Relaxed structures from a DFT study of an N vacancy near the interface of SiO2 on the polar faces of Al0.25Ga0.75N

They can include metastable forms and reference structures, such as a clean host or a free molecule. Learned potentials proposed many of the starting structures, and made any amorphous part.

A periodic cell (Al20Ga59H6N74O73Si33, charge -2, net moment 1 μB), relaxed in r2SCAN:
265
Lattice="11.4786 0 0 -0.4415 11.4701 0 0.8757 -0.6175 24.9292" pbc="T T T"
N 2.255 8.848 0.397
N 8.478 7.185 0.473
N 4.61 11.088 0.536
N 5.403 7.949 0.646
N 9.376 4.169 0.674
N 6.216 4.912 0.735
N 3.277 5.731 0.701
N 0.133 6.455 0.689
N 1.856 0.417 0.845
N 1.01 3.403 0.837
N 10.731 9.575 0.826
N 7.765 10.35 0.801
N 10.351 1.147 0.918
N 7.2 1.923 0.858
N 4.116 2.704 0.941
Ga 10.268 7.724 1.24
Ga 4.059 9.325 1.16
Ga 6.768 0.1 1.345
Ga 3.728 0.854 1.312
Ga 11.13 4.709 1.344
Ga 8.004 5.421 1.266
Ga 1.896 7.039 1.262
Ga 7.199 8.535 1.287
Al 1.029 10.069 1.288
Ga 8.987 2.405 1.413
Ga 2.767 3.983 1.419
Al 4.998 6.203 1.381
Al 9.461 10.865 1.431
Al 0.574 1.663 1.458
Ga 5.885 3.191 1.514
N 4.044 9.271 3.111
N 7.996 5.461 3.241
N 1.942 7.013 3.23
N 10.246 7.726 3.205
N 7.14 8.507 3.209
N 1.074 9.984 3.19
N 6.747 0.105 3.281
N 3.707 0.859 3.275
N 0.606 1.647 3.313
N 8.945 2.417 3.347
N 2.784 3.997 3.338
N 11.138 4.696 3.282
N 4.98 6.257 3.273
N 9.425 10.806 3.29
N 5.879 3.233 3.419
Ga 1.932 0.326 3.877
Ga 10.298 1.13 3.931
Ga 1.009 3.444 3.949
Ga 9.353 4.226 3.937
Al 3.235 5.753 3.924
Ga 0.14 6.49 3.885
Ga 8.47 7.243 3.895
Al 5.37 8.086 3.879
Al 2.376 8.754 3.873
Ga 10.755 9.508 3.863
Ga 7.633 10.287 3.925
Ga 4.552 11.001 3.925
Ga 7.173 1.886 3.977
Ga 4.093 2.657 3.955
Al 6.269 5.017 3.955
N 1.918 0.327 5.821
N 6.235 5.032 5.843
N 3.105 5.649 5.786
N 8.46 7.271 5.837
N 2.381 8.706 5.782
N 10.758 9.512 5.806
N 10.3 1.134 5.858
N 7.143 1.86 5.907
N 4.081 2.616 5.892
N 0.938 3.423 5.874
N 9.386 4.232 5.879
N 0.141 6.45 5.853
N 7.665 10.395 5.852
N 4.585 10.95 5.877
Ga 8.941 2.405 6.45
Al 11.14 4.693 6.448
Al 1.921 6.952 6.41
Ga 10.243 7.741 6.438
Ga 6.978 8.552 6.394
Al 4.304 8.987 6.352
Ga 1.067 9.993 6.422
Ga 9.426 10.796 6.435
Al 6.744 0.072 6.461
Ga 3.703 0.784 6.466
Ga 0.59 1.612 6.455
Ga 5.849 3.229 6.494
Ga 2.733 3.916 6.46
Ga 7.996 5.499 6.521
Ga 4.861 6.436 6.556
N 11.157 4.644 8.339
N 1.912 6.919 8.331
N 6.747 0.087 8.366
N 3.655 0.853 8.44
N 0.621 1.557 8.403
N 8.954 2.372 8.375
N 2.782 3.875 8.409
N 10.247 7.739 8.389
N 4.187 9.184 8.35
N 1.051 10.054 8.403
N 9.419 10.758 8.379
N 5.843 3.197 8.46
N 8.005 5.42 8.484
N 7.125 8.457 8.488
N 5.03 6.164 8.661
Al 4.1 2.648 8.947
Ga 0.097 6.445 8.921
Ga 2.398 8.722 8.866
Al 1.924 0.336 8.981
Ga 10.282 1.089 8.956
Ga 7.184 1.878 9.012
Ga 1.007 3.368 9.029
Ga 9.386 4.154 9.018
Ga 10.743 9.503 9.012
Ga 7.631 10.244 8.974
Ga 4.556 10.978 8.975
Ga 3.254 5.636 9.068
Ga 8.479 7.223 9.095
Al 5.415 7.952 9.137
Al 6.299 4.911 9.176
N 4.073 2.681 10.806
N 2.342 8.663 10.836
N 1.93 0.347 10.939
N 10.28 1.101 10.87
N 9.419 4.08 10.943
N 0.126 6.466 10.853
N 7.663 10.268 10.912
N 7.246 1.879 10.968
N 0.976 3.282 10.982
N 10.769 9.538 11.021
N 4.516 10.977 10.999
N 3.163 5.68 11.086
N 8.518 7.206 11.056
N 6.318 4.884 11.152
Al 1.848 6.928 11.178
N 5.331 8.049 11.169
Ga 3.74 0.916 11.35
Ga 1.105 10.002 11.401
Ga 6.766 0.087 11.517
Al 0.525 1.52 11.537
Ga 11.187 4.653 11.51
Ga 9.4 10.808 11.475
Al 9.001 2.343 11.554
Ga 5.822 3.045 11.611
Ga 2.727 3.846 11.689
Ga 8.154 5.38 11.693
Ga 10.301 7.709 11.723
Ga 7.199 8.512 11.676
Al 3.935 9.288 11.672
Ga 4.966 6.189 11.796
O 5.208 2.049 13.1
O 2.833 9.607 13.147
O 11.723 0.968 13.17
H 2.762 3.665 13.206
H 10.552 7.85 13.23
O 6.939 -0.114 13.292
O 9.305 2.126 13.256
O 11.424 5.125 13.255
O 8.734 5.265 13.412
O 7.566 8.889 13.449
O 5.009 6.073 13.645
O 9.104 11.031 13.746
Si 10.305 1.074 13.947
Si 7.532 10.385 14.025
Si 10.133 5.237 14.197
Si 5.318 2.304 14.689
Si 3.093 9.272 14.737
O 6.459 3.474 14.862
O 3.372 7.702 14.873
Si 4.222 6.336 15.018
O 4.422 10.118 15.023
O 3.83 2.691 15.213
O 10.231 4.009 15.248
O 10.164 6.55 15.197
O 3.068 5.206 15.264
O 10.661 1.455 15.486
O 5.766 1.062 15.62
O 6.996 10.458 15.566
O 1.233 3.199 15.691
Si 2.765 3.724 15.837
O 1.894 9.584 15.8
Si 5.476 10.954 15.901
Si 11.139 2.934 16.005
O 7.847 5.573 15.979
Si 7.222 4.06 16.158
Si 9.034 6.67 16.325
O 5.168 6.49 16.372
O 8.687 8.262 16.552
O 10.932 9.707 16.674
O 8.245 2.977 16.789
Si 0.994 9.434 17.148
O 6.061 4.221 17.288
O 3.038 3.787 17.413
Si 9.492 9.41 17.383
O 5.048 10.615 17.416
O 10.734 3.038 17.588
Si 5.686 5.731 17.733
O 8.603 10.74 17.691
O 9.569 6.206 17.787
O 1.088 7.977 17.91
Si 9.189 2.955 18.116
O 1.48 10.576 18.218
O 7.007 6.277 18.555
Si 3.179 4.636 18.755
O 4.457 5.639 18.771
O 9.012 1.588 18.942
O 1.883 5.587 18.932
O 9.91 8.917 18.875
Si 5.444 -0.399 18.961
Si 8.524 0.059 19.035
Si 8.529 5.786 18.959
O 4.513 0.927 19.119
O 8.708 4.173 19.091
O 6.95 0.042 19.288
Si 1.427 7.103 19.261
Si 1.722 -0.338 19.741
O 3.401 3.471 19.839
O 4.508 9.769 19.816
O 2.119 1.215 19.945
O 2.658 7.859 19.98
Si 3.603 1.889 20.082
Si 10.012 9.846 20.211
O 11.225 10.901 20.154
O 8.983 6.512 20.322
O 11.645 6.886 20.279
O 8.701 10.766 20.327
Si 3.309 9.144 20.721
O 2.184 10.305 20.789
Si 10.27 7.133 21.091
O 10.162 8.729 21.344
O 4.351 1.919 21.502
O 5.767 -0.247 22.073
O 3.638 8.675 22.241
Si 5.243 1.169 22.599
O 10.15 6.47 22.591
O 6.158 8.644 23.114
O 5.331 4.172 23.225
O 1.525 7.326 23.192
O 11.475 4.272 23.27
O 2.742 4.734 23.316
O 6.451 1.939 23.36
O 10.187 1.928 23.359
O 8.766 4.105 23.354
O 7.412 6.272 23.363
O 8.204 -0.553 23.502
O 1.534 0.903 23.477
O 4.694 6.604 23.495
O 8.755 8.347 23.527
Si 2.657 8.401 23.535
Ga 6.018 10.381 23.51
O 1.973 9.891 23.616
O 10.334 10.376 23.577
O 4.107 0.675 23.718
Ga 7.006 3.728 23.737
Ga 1.17 5.587 23.677
Si 8.965 6.761 23.674
Si 10.193 3.47 23.791
Si 4.196 5.086 23.835
Si 6.153 7.246 23.808
Ga 11.27 0.614 23.881
Si 2.696 -0.039 24.021
Si 8.863 9.879 23.968
H 1.906 2.772 24.742
H 11.554 9.046 24.735
H 8.034 1.286 24.763
H 5.09 2.128 24.859

A periodic cell (Al20Ga59H6N74O73Si33, charge -1), relaxed in r2SCAN:
265
Lattice="11.4786 0 0 -0.4415 11.4701 0 0.8757 -0.6175 24.9292" pbc="T T T"
N 2.239 8.852 0.387
N 8.472 7.188 0.49
N 4.612 11.109 0.525
N 9.388 4.164 0.686
N 6.22 4.915 0.75
N 3.283 5.744 0.723
N 0.138 6.46 0.703
N 5.397 7.958 0.656
N 1.857 0.424 0.849
N 10.722 9.578 0.846
N 7.761 10.333 0.828
N 10.354 1.136 0.938
N 7.208 1.917 0.863
N 4.11 2.724 0.947
N 1.025 3.409 0.862
Ga 4.04 9.347 1.116
Ga 10.268 7.724 1.242
Ga 6.77 0.094 1.345
Ga 3.726 0.87 1.294
Ga 11.139 4.712 1.347
Ga 8.015 5.416 1.263
Ga 1.902 7.049 1.265
Ga 7.182 8.525 1.319
Al 1.021 10.078 1.281
Ga 8.995 2.401 1.417
Al 5.008 6.213 1.391
Al 0.576 1.668 1.465
Ga 5.891 3.185 1.501
Ga 2.776 4.007 1.452
Al 9.45 10.86 1.458
N 4 9.317 3.054
N 8.03 5.449 3.241
N 1.962 7.026 3.249
N 10.253 7.725 3.214
N 1.055 10.002 3.191
N 6.757 0.091 3.292
N 3.702 0.889 3.266
N 0.607 1.659 3.327
N 11.163 4.699 3.289
N 5.013 6.274 3.294
N 7.106 8.481 3.267
N 9.398 10.792 3.327
N 8.961 2.409 3.355
N 5.9 3.219 3.408
N 2.809 4.039 3.384
Ga 1.935 0.34 3.872
Ga 10.304 1.118 3.941
Ga 9.386 4.213 3.935
Al 6.313 4.997 3.933
Al 3.292 5.798 3.947
Ga 0.159 6.491 3.882
Ga 8.485 7.227 3.901
Al 5.281 8.139 3.875
Al 2.357 8.783 3.851
Ga 10.75 9.506 3.869
Ga 4.543 11.034 3.889
Ga 7.194 1.873 3.971
Ga 4.114 2.674 3.952
Ga 1.033 3.452 3.957
Ga 7.608 10.245 3.957
N 1.927 0.345 5.817
N 6.376 4.901 5.817
N 8.572 7.193 5.844
N 2.356 8.753 5.782
N 10.756 9.502 5.815
N 10.307 1.073 5.875
N 7.203 1.792 5.905
N 4.118 2.66 5.891
N 1.029 3.45 5.888
N 9.476 4.179 5.88
N 3.345 5.82 5.851
N 0.223 6.436 5.855
N 7.554 10.181 5.912
N 4.571 11.057 5.86
Al 4.178 9.226 6.227
Al 1.971 6.988 6.421
Ga 1.039 10.034 6.443
Al 6.754 0.036 6.477
Ga 3.686 0.854 6.475
Ga 0.611 1.621 6.465
Ga 8.984 2.371 6.46
Ga 5.912 3.154 6.493
Ga 2.831 4.005 6.462
Al 11.208 4.687 6.459
Ga 8.111 5.424 6.522
Ga 10.321 7.723 6.456
Ga 9.378 10.723 6.452
Ga 5.256 6.346 6.593
Ga 7.055 8.254 6.575
N 11.201 4.649 8.348
N 1.952 6.937 8.33
N 4.228 9.178 8.259
N 6.777 0.079 8.378
N 3.68 0.865 8.439
N 0.657 1.564 8.412
N 8.988 2.363 8.384
N 2.827 3.899 8.402
N 10.296 7.745 8.41
N 1.081 10.076 8.412
N 9.449 10.746 8.392
N 5.885 3.196 8.456
N 8.057 5.414 8.489
N 5.083 6.189 8.613
N 7.174 8.457 8.557
Al 4.135 2.657 8.945
Ga 0.141 6.447 8.939
Ga 2.428 8.746 8.859
Al 1.96 0.349 9.027
Ga 10.321 1.081 8.967
Ga 7.22 1.876 9.026
Ga 1.051 3.373 9.036
Ga 9.436 4.141 9.03
Ga 3.298 5.657 9.047
Ga 7.673 10.255 9.01
Ga 4.576 10.989 8.97
Ga 8.544 7.208 9.134
Ga 10.792 9.511 9.061
Al 6.347 4.909 9.175
Al 5.446 7.973 9.156
N 4.105 2.702 10.79
N 2.393 8.675 10.812
N 10.318 1.099 10.879
N 9.456 4.079 10.948
N 0.175 6.47 10.869
N 7.712 10.273 10.938
N 1.989 0.362 10.981
N 7.274 1.885 10.98
N 1.012 3.285 10.989
N 4.547 10.987 10.988
N 6.344 4.895 11.137
N 3.212 5.695 11.051
N 8.565 7.211 11.08
N 10.842 9.55 11.068
Al 1.899 6.942 11.158
N 5.358 8.06 11.165
Ga 3.801 0.955 11.428
Ga 6.803 0.087 11.522
Ga 11.223 4.654 11.524
Ga 1.193 10.017 11.529
Ga 9.453 10.809 11.517
Al 0.562 1.518 11.562
Al 9.037 2.342 11.562
Ga 5.843 3.05 11.603
Ga 2.764 3.865 11.671
Ga 8.184 5.378 11.69
Ga 7.238 8.516 11.691
Al 3.961 9.307 11.65
Ga 4.993 6.192 11.803
Ga 10.357 7.716 11.754
O 5.136 1.988 13.058
O 2.698 9.693 13.096
O 11.725 0.933 13.183
H 2.806 3.726 13.189
O 6.942 -0.104 13.297
O 9.322 2.111 13.26
O 11.414 5.118 13.269
H 10.595 7.847 13.263
O 8.718 5.233 13.409
O 7.549 8.886 13.467
O 5.009 6.039 13.64
O 9.095 11.019 13.775
Si 10.309 1.058 13.968
Si 7.514 10.382 14.047
Si 10.115 5.222 14.202
Si 5.255 2.28 14.658
O 3.316 7.704 14.685
Si 3.017 9.28 14.682
O 6.419 3.432 14.797
O 4.374 10.098 14.922
Si 4.171 6.351 14.977
O 3.777 2.709 15.166
O 10.193 3.994 15.247
O 3.02 5.226 15.247
O 10.13 6.541 15.187
O 10.653 1.444 15.502
O 5.677 1.036 15.592
O 6.925 10.444 15.569
O 1.192 3.214 15.691
Si 2.723 3.74 15.822
O 1.874 9.552 15.799
O 7.785 5.585 15.922
Si 5.393 10.926 15.864
Si 11.104 2.934 16.019
Si 7.159 4.07 16.095
O 5.08 6.56 16.347
Si 8.98 6.666 16.298
O 8.65 8.261 16.52
O 10.913 9.677 16.646
O 8.176 3 16.759
Si 0.964 9.408 17.148
O 5.968 4.256 17.187
O 3.008 3.787 17.392
Si 9.469 9.398 17.353
O 4.905 10.574 17.359
O 10.667 3.041 17.591
O 8.602 10.745 17.639
Si 5.617 5.757 17.685
O 9.5 6.19 17.76
O 1.062 7.951 17.902
Si 9.11 2.961 18.093
O 1.441 10.554 18.215
O 6.945 6.279 18.511
Si 3.14 4.624 18.744
O 4.407 5.641 18.741
O 9.875 8.909 18.849
Si 5.375 -0.437 18.909
O 8.916 1.586 18.9
O 1.834 5.559 18.939
Si 8.46 5.784 18.936
Si 8.476 0.043 18.975
O 4.479 0.908 19.102
O 8.624 4.17 19.075
O 6.899 -0.032 19.18
Si 1.383 7.078 19.26
Si 1.681 -0.356 19.74
O 3.377 3.452 19.817
O 4.453 9.747 19.793
O 2.093 1.194 19.949
O 2.612 7.828 19.989
Si 3.577 1.871 20.071
O 11.181 10.89 20.148
Si 9.96 9.841 20.184
O 8.922 6.506 20.3
O 11.588 6.883 20.265
O 8.65 10.766 20.278
Si 3.264 9.121 20.71
O 2.135 10.278 20.789
Si 10.209 7.128 21.07
O 10.086 8.725 21.324
O 4.336 1.91 21.489
O 5.773 -0.239 22.061
O 3.611 8.668 22.234
Si 5.238 1.173 22.588
O 10.111 6.464 22.575
O 6.142 8.652 23.127
O 5.322 4.167 23.249
O 1.495 7.333 23.197
O 11.469 4.279 23.282
O 2.737 4.737 23.345
O 6.446 1.942 23.356
O 10.184 1.922 23.381
O 8.767 4.107 23.38
O 7.399 6.266 23.376
O 8.215 -0.553 23.526
O 1.528 0.916 23.495
O 4.689 6.607 23.508
O 8.737 8.34 23.547
Si 2.632 8.405 23.526
Ga 6.026 10.396 23.497
O 1.958 9.899 23.623
O 10.338 10.359 23.606
O 4.107 0.675 23.716
Ga 7.003 3.728 23.738
Ga 1.164 5.593 23.681
Si 8.952 6.755 23.681
Si 10.196 3.466 23.801
Si 6.147 7.251 23.814
Ga 11.267 0.602 23.891
Si 4.193 5.091 23.853
Si 2.693 -0.031 24.021
Si 8.864 9.866 23.989
H 8.051 1.273 24.767
H 1.938 2.781 24.766
H 11.531 9.059 24.755
H 5.065 2.164 24.863

A periodic cell (Al20Ga59H6N74O73Si33, charge -1), relaxed in r2SCAN:
265
Lattice="11.4786 0 0 -0.4415 11.4701 0 0.8757 -0.6175 24.9292" pbc="T T T"
N 2.289 8.817 0.444
N 8.475 7.159 0.494
N 4.615 11.029 0.591
N 9.388 4.133 0.673
N 6.238 4.852 0.709
N 3.263 5.68 0.681
N 0.14 6.425 0.7
N 5.404 7.896 0.675
N 1.01 3.365 0.836
N 1.867 0.386 0.861
N 10.36 1.107 0.93
N 7.22 1.872 0.86
N 4.122 2.663 0.934
N 10.75 9.541 0.851
N 7.773 10.285 0.851
Ga 4.089 9.264 1.23
Ga 3.734 0.818 1.316
Ga 11.138 4.678 1.343
Ga 8.018 5.385 1.255
Al 4.997 6.117 1.323
Ga 1.904 7.007 1.265
Ga 10.274 7.692 1.252
Ga 7.187 8.482 1.343
Al 1.047 10.038 1.304
Ga 6.787 0.057 1.363
Ga 9.003 2.372 1.416
Ga 2.768 3.938 1.408
Al 9.476 10.828 1.447
Al 0.581 1.629 1.462
Ga 5.9 3.136 1.486
N 8.023 5.445 3.234
N 4.971 6.118 3.191
N 1.957 7.002 3.243
N 10.246 7.715 3.226
N 4.117 9.19 3.242
N 1.111 9.961 3.215
N 6.776 0.072 3.301
N 3.724 0.828 3.279
N 0.621 1.624 3.319
N 2.785 3.957 3.332
N 11.158 4.682 3.284
N 7.097 8.458 3.303
N 9.444 10.779 3.311
N 8.971 2.398 3.353
N 5.903 3.172 3.392
Ga 1.949 0.314 3.889
Ga 10.319 1.112 3.944
Ga 4.113 2.635 3.941
Ga 9.378 4.211 3.935
Al 6.31 4.941 3.898
Al 3.225 5.708 3.888
Ga 0.145 6.479 3.887
Ga 8.478 7.225 3.94
Al 5.355 7.852 3.88
Al 2.4 8.738 3.912
Ga 10.782 9.493 3.882
Ga 4.581 11.002 3.928
Ga 7.206 1.858 3.979
Ga 1.015 3.419 3.951
Ga 7.659 10.263 3.953
N 1.947 0.346 5.83
N 6.318 4.974 5.784
N 3.134 5.695 5.772
N 2.495 8.74 5.832
N 10.812 9.526 5.826
N 10.342 1.156 5.872
N 7.192 1.87 5.91
N 4.109 2.654 5.877
N 0.972 3.446 5.877
N 9.426 4.256 5.877
N 0.159 6.485 5.856
N 8.432 7.33 5.881
N 7.721 10.434 5.872
N 4.616 11.05 5.878
Ga 4.966 6.379 6.24
Al 1.932 6.989 6.414
Al 6.796 0.108 6.489
Ga 3.711 0.848 6.478
Ga 0.628 1.636 6.48
Ga 8.983 2.428 6.457
Ga 5.89 3.215 6.482
Ga 2.762 3.947 6.453
Al 11.175 4.72 6.452
Ga 8.042 5.525 6.514
Ga 10.249 7.776 6.467
Al 4.348 9.257 6.487
Ga 1.112 10.024 6.46
Ga 9.485 10.821 6.463
Ga 6.971 8.698 6.555
N 11.195 4.686 8.34
N 1.941 6.98 8.322
N 6.786 0.135 8.394
N 3.693 0.902 8.439
N 0.674 1.598 8.426
N 8.994 2.409 8.381
N 5.875 3.254 8.441
N 2.823 3.933 8.39
N 5.081 6.298 8.424
N 10.296 7.792 8.416
N 4.202 9.253 8.402
N 1.092 10.113 8.428
N 9.474 10.799 8.406
N 8.05 5.474 8.473
N 7.19 8.52 8.566
Al 4.131 2.696 8.937
Ga 0.133 6.483 8.934
Ga 2.409 8.778 8.906
Al 1.979 0.387 9.05
Ga 10.332 1.134 8.98
Ga 7.221 1.94 9.023
Ga 1.049 3.416 9.037
Ga 9.422 4.194 9.015
Ga 3.32 5.714 8.975
Ga 7.692 10.316 9.03
Ga 4.589 11.064 9.034
Al 6.319 4.999 9.089
Ga 8.539 7.268 9.123
Al 5.462 8.026 9.145
Ga 10.803 9.555 9.074
N 4.102 2.744 10.778
N 10.324 1.15 10.89
N 9.45 4.127 10.932
N 0.178 6.505 10.867
N 2.384 8.707 10.853
N 2.009 0.409 11.008
N 7.272 1.944 10.983
N 1.013 3.332 10.987
N 3.236 5.74 10.987
N 7.72 10.331 10.954
N 4.556 11.045 11.031
N 6.328 4.962 11.078
Al 1.906 6.968 11.143
N 8.572 7.258 11.078
N 10.851 9.597 11.083
N 5.367 8.097 11.163
Ga 6.813 0.144 11.54
Ga 3.822 1.02 11.506
Ga 11.216 4.695 11.514
Ga 9.464 10.857 11.528
Al 0.573 1.565 11.569
Al 9.038 2.395 11.563
Ga 5.836 3.114 11.561
Ga 2.773 3.923 11.637
Ga 1.201 10.064 11.568
Ga 8.172 5.426 11.66
Ga 7.245 8.562 11.687
Al 3.969 9.349 11.652
Ga 4.992 6.238 11.789
Ga 10.365 7.757 11.754
O 5.083 1.994 13.033
O 2.695 9.757 13.117
O 11.732 0.988 13.194
H 2.822 3.834 13.161
O 6.962 -0.029 13.317
O 9.322 2.153 13.261
O 11.377 5.137 13.266
H 10.602 7.875 13.265
O 8.675 5.238 13.391
O 7.538 8.939 13.468
O 4.989 6.041 13.626
O 9.108 11.057 13.773
Si 10.31 1.101 13.967
Si 7.522 10.434 14.05
Si 10.071 5.237 14.188
Si 5.21 2.277 14.64
O 3.282 7.703 14.641
Si 3.017 9.287 14.682
O 6.386 3.419 14.781
O 4.407 10.049 14.926
Si 4.151 6.364 14.961
O 3.734 2.72 15.145
O 10.154 4.021 15.249
O 10.084 6.56 15.168
O 3.007 5.239 15.26
O 10.635 1.474 15.508
O 5.61 1.027 15.575
O 6.939 10.492 15.576
O 1.158 3.254 15.694
Si 2.697 3.754 15.824
O 1.894 9.553 15.823
O 7.751 5.589 15.909
Si 5.391 10.926 15.86
Si 11.072 2.968 16.022
Si 7.125 4.072 16.075
O 5.057 6.587 16.334
Si 8.948 6.67 16.291
O 8.634 8.267 16.534
O 10.922 9.657 16.654
O 8.137 3.004 16.751
O 5.929 4.269 17.159
Si 0.973 9.391 17.163
O 2.986 3.775 17.395
Si 9.474 9.394 17.359
O 4.911 10.568 17.356
O 10.63 3.068 17.593
O 8.617 10.747 17.645
Si 5.592 5.771 17.665
O 9.471 6.181 17.749
O 1.071 7.928 17.909
Si 9.073 2.968 18.087
O 1.443 10.528 18.242
O 6.919 6.287 18.497
Si 3.135 4.609 18.748
O 4.386 5.645 18.726
Si 5.379 -0.458 18.908
O 8.888 1.591 18.892
Si 8.431 5.785 18.928
O 9.879 8.908 18.857
Si 8.478 0.04 18.977
O 1.827 5.537 18.97
O 4.485 0.889 19.099
O 8.578 4.171 19.073
O 6.903 -0.062 19.19
Si 1.378 7.061 19.274
Si 1.691 -0.373 19.764
O 3.403 3.434 19.815
O 4.452 9.725 19.788
O 2.1 1.18 19.954
O 2.599 7.818 20.011
Si 3.587 1.851 20.07
Si 9.961 9.836 20.196
O 11.195 10.869 20.183
O 8.903 6.503 20.292
O 11.574 6.875 20.269
O 8.663 10.778 20.283
Si 3.272 9.105 20.723
O 2.155 10.274 20.817
Si 10.19 7.117 21.068
O 10.065 8.712 21.331
O 4.344 1.867 21.491
O 5.782 -0.295 22.083
O 3.641 8.645 22.241
Si 5.244 1.124 22.586
O 10.102 6.445 22.571
O 6.146 8.611 23.145
O 5.34 4.152 23.211
O 1.552 7.292 23.233
O 8.775 4.067 23.343
O 11.472 4.255 23.271
O 2.739 4.689 23.29
O 6.446 1.902 23.35
O 10.201 1.889 23.365
O 7.397 6.231 23.388
O 1.54 0.851 23.487
O 4.679 6.578 23.515
Ga 6.01 10.345 23.537
O 8.726 8.311 23.554
Si 2.692 8.361 23.552
O 10.329 10.325 23.621
O 7.755 10.88 23.572
O 4.12 0.626 23.721
Ga 7.016 3.683 23.708
Ga 1.179 5.551 23.679
Si 8.949 6.729 23.685
O 1.993 9.842 23.655
Si 10.201 3.434 23.785
Si 4.188 5.045 23.815
Si 6.144 7.211 23.828
Ga 11.275 0.568 23.888
Si 2.707 -0.081 24.032
Si 8.858 9.83 24.011
H 1.903 2.733 24.74
H 8.068 1.221 24.764
H 11.578 9.013 24.759
H 5.089 2.084 24.851
